Computed values

[PBE] Ga3AsSb2 (Imm2): volume = 28 Å³/atom
[r2SCAN] Ba2ZrSnO6 (P4/mmm): volume = 14 Å³/atom
[PBE] AuAg9In2 (Cmmm): density of states within about 0.4 eV of the Fermi level = 0.293 states/eV per atom
[MEAM (force field)] PdNi2 (P-3m1): elastic constant C44 = 64.18 GPa, Poisson's ratio (Hill average) = 0.329, longitudinal speed of sound in a polycrystal = 5.343 km/s, transverse speed of sound in a polycrystal = 2.695 km/s, elastic Debye temperature = 387.9 K
[PET-OMAD-S (machine-learned potential)] ZrTiO4 (C2/m), (100) facet, 5.1 Å film: surface energy = 1.2 J/m2
[PBE] LiYS2 (R-3m): computed widest gap near the Fermi level = 1.953 eV, computed gap between filled and empty levels = 1.953 eV
[PET-OMat-S (machine-learned potential)] Hf2Ti3MoN6 (Cm): volume = 10 Å³/atom
[LDA] GeSi2 (P3m1), Bi substituting for Ge (site 1 of 4), 1 in 12: lattice constant a = 3.888 Å, lattice constant c = 19.09 Å, mean distance from the doped site to its 4 nearest neighbours = 2.633 Å, change in volume per atom = 1.673 %
[PBEsol] W2Cr5 (C2/m), (110) surface, 8.0 Å film (remark: doubtful): surface energy = 3.7 J/m2
[PBE] MgZn2O3 (P3m1), (11-20) facet, 9.7 Å film: electron affinity = 4.0 eV
[rev-vdW-DF2] Janus SnSSe (P3m1): hole mass (harmonic mean over directions) = 0.787 m_e
[PBE+D3(BJ)] TaWS2Se2 (P3m1), Ta(W)^0, 24-atom cell (remark: doubtful): density of states within about 0.4 eV of the Fermi level = 0.476 states/eV per atom